Calculated properties

PBEsol predicts that ZnNi3O4 [R-3m] (-1% biaxial strain in the (0001) plane) has a largest spin moment on one atom of 1.270 μB, an energy relative to the unstrained cell of 1.570 meV/atom and a mean in-plane stress, positive in tension of -2.629 GPa.